Calculations on a surface Si atom (bonded to 3 O, and to O of the adsorbate; 3.4 Å below the adsorbate-free surface's top heavy atom) beside reacted MeCHO (inserted into a surface Si-O bond) on F/a-SiO2 at 4.1 F atoms nm⁻² (areal coverage of 0.69 per square nanometer) with PBEsol ΔSCF on r²SCAN+rVV10 geometries (remark: its lab check passed, but had no case like this; one small patch, and a learned potential made the glass; the surface is metastable, as it has a lower form; other products may be lower) yield a core-level Si 2p3/2 binding energy (from the vacuum level of the adsorbate-free surface, calibrated to one measured line) of 108.92 eV and a core-level Si 2p3/2 binding-energy shift (relative to the substrate's own line) of -0.33 eV.